| Compound | Symmetry | Case | Functional | Result |
|---|---|---|---|---|
| monoclinic Bi1 Br2 Sb1 Te2 | #6 | - | MACE-MPA-0+D3(BJ) (machine-learned potential) | frequency of the lowest Γ-point optical mode (negative values denote imaginary frequencies) 45.84 1/cm |
| trigonal Al1 F6 Hg1 Rb1 | #149 | - | SevenNet-0 (machine-learned potential) | frequency of the lowest Γ-point optical mode (negative values denote imaginary frequencies) 42.27 1/cm |
| Ga3Al2AsSb4 | Imm2 | - | GGA-PBEsol | frequency of the lowest Γ-point optical mode (negative values denote imaginary frequencies) 44.51 1/cm |
| monoclinic Al1 Ga1 S2 Se1 | #8 | - | GGA-PBEsol | frequency of the lowest Γ-point optical mode (negative values denote imaginary frequencies) 82.75 1/cm; mean electronic dielectric constant ε_∞ 6.163; n_∞ (orientational average) 2.483 |
| tetragonal As2 La1 Ni1 Pd1 | #119 | biaxial ε_∥ = +0.5%, (110) plane | HSE | frequency of the lowest Γ-point optical mode (negative values denote imaginary frequencies) 41.37 1/cm |
| wakefieldite (YVO4) | - | +3% [001]/[100] shear strain | MACE-MPA-0+D3(BJ) (machine-learned potential) | frequency of the lowest Γ-point optical mode (negative values denote imaginary frequencies) 101.5 1/cm |
| NbGe2 | Fddd | - | HSE | frequency of the lowest Γ-point optical mode (negative values denote imaginary frequencies) 103.9 1/cm |
| cubic Ca1 Cu4 Sn1 | #216 | - | r²SCAN | frequency of the lowest Γ-point optical mode (negative values denote imaginary frequencies) 102.5 1/cm |
| orthorhombic Ag1 K3 O2 | #72 | - | HSE | frequency of the lowest Γ-point optical mode (negative values denote imaginary frequencies) 51.65 1/cm |
| tetragonal Cu1 Na2 P1 S4 | #121 | - | r²SCAN | frequency of the lowest Γ-point optical mode (negative values denote imaginary frequencies) 73.76 1/cm |
| WMoO6 | R3m | at 6 GPa | MACE-MPA-0 (machine-learned potential) | frequency of the lowest Γ-point optical mode (negative values denote imaginary frequencies) -96.58 1/cm |
| rhombohedral Ge7 Si3 | #160 | +2.4% biaxial (11-20) strain at constant perpendicular cell length | MACE-MPA-0 (machine-learned potential) | frequency of the lowest Γ-point optical mode (negative values denote imaginary frequencies) 50.77 1/cm |
| C2INO | P-1 | - | LDA | frequency of the lowest Γ-point optical mode (negative values denote imaginary frequencies) 32.20 1/cm |
| rhombohedral Ge1 Hg1 Sb2 | #166 | at the lattice parameters of InGeSb2 | HSE | frequency of the lowest Γ-point optical mode (negative values denote imaginary frequencies) 63.06 1/cm |
| SrSiF6 | Fm-3m | on the lattice of SrTiF6 | r²SCAN | frequency of the lowest Γ-point optical mode (negative values denote imaginary frequencies) 81.64 1/cm; mean electronic dielectric constant ε_∞ 1.672; n_∞ (orientational average) 1.293; extraordinary minus ordinary refractive index 0.000 |
| monoclinic As2 W1 | #12 | uniaxial strain ∥ [010]: +3%, transverse dimensions constant | HSE | frequency of the lowest Γ-point optical mode (negative values denote imaginary frequencies) 118.5 1/cm |
| trigonal Se3 Te1 W2 | #156 | +3% biaxial (0001) strain at constant perpendicular cell length | rVV10 | frequency of the lowest Γ-point optical mode (negative values denote imaginary frequencies) 17.91 1/cm |
| Cu2O | Pn-3m | +1.5% uniaxial strain along [110] | r²SCAN | frequency of the lowest Γ-point optical mode (negative values denote imaginary frequencies) 71.17 1/cm |
| CdI2-type HfS2 | - | under 2 GPa | HSE06+D3 | frequency of the lowest Γ-point optical mode (negative values denote imaginary frequencies) 165.6 1/cm |
| trigonal Cu1 H6 Ir1 K2 | #164 | - | MACE-MPA-0 (machine-learned potential) | frequency of the lowest Γ-point optical mode (negative values denote imaginary frequencies) -66.69 1/cm |
| rhombohedral Mo6 Ti1 | #166 | - | GGA-PBEsol | frequency of the lowest Γ-point optical mode (negative values denote imaginary frequencies) 174.5 1/cm; ρ_ph(300 K) in the ab plane 6.098 micro-ohm cm; phonon-limited electrical resistivity ρ_c at 300 K 7.303 micro-ohm cm; electron-phonon coupling strength λ 0.256; mean free path l_e of conduction electrons at 300 K 14.96 nm |
| chalcopyrite MgGeSb2 | - | under 1.5 GPa | MACE-MPA-0 (machine-learned potential) | frequency of the lowest Γ-point optical mode (negative values denote imaginary frequencies) 36.53 1/cm |
| tetragonal Ag2 Mg1 Sc3 | #123 | - | r²SCAN | frequency of the lowest Γ-point optical mode (negative values denote imaginary frequencies) 73.67 1/cm |
| cubic O3 Si1 Sr1 | #221 | - | B3PW91 | frequency of the lowest Γ-point optical mode (negative values denote imaginary frequencies) 249.8 1/cm |